According to r²SCAN, monoclinic ordered IrBr0.5Cl2.5 (Cm) has an incompressibility of 20 GPa.